formula & space group & method & remark & net spin moment [μB per atom] \\
\hline
Li$_{11}$Sn$_{3}$ & Immm & DFT-PBE & - & 0.00 \\
Lu$_{2}$YB$_{6}$ & P6/mmm & DFT (r2SCAN) & - & 0.00 \\
ordered Zr$_{0.5}$Ti$_{0.5}$I$_{2}$ & Pmn2$_{1}$ & r2SCAN+rVV10 & - & 0.00 \\
CsFeTiO$_{4}$ & P321 & r2SCAN+U & - & 0.00 \\
GeAs2Te4 & R-3m & DFT-PBE & - & 0.00 \\
Cs$_{2}$NaCrF$_{6}$ & Fm$\bar{3}$m & r2SCAN+U & the magnetic order is undecided & 0.30 \\
Ca$_{2}$MnCoSi$_{2}$ & P4/nmm & DFT (r2SCAN) & - & 0.00 \\
SrAg$_{2}$Sn$_{2}$ & I4/mmm & DFT-PBE & - & 0.00 \\
AgOCN & P21/m & optB86b-vdW & - & 0.00 \\
cubic double perovskite Sr$_{2}$CrNbO$_{6}$ & - & hybrid DFT (HSE06) & - & 0.00 \\
Ce$_{4}$BiN$_{2}$Te & P4mm & DFT-PBE & - & 0.51 \\
AgCl$_{2}$ (silver dichloride) & Pbca & DFT-PBE & - & 0.00 \\